Q: What does DFT-r2SCAN give for Cu2SiSe4 in I-4?
A: The computed electronic band gap is 0.00 eV.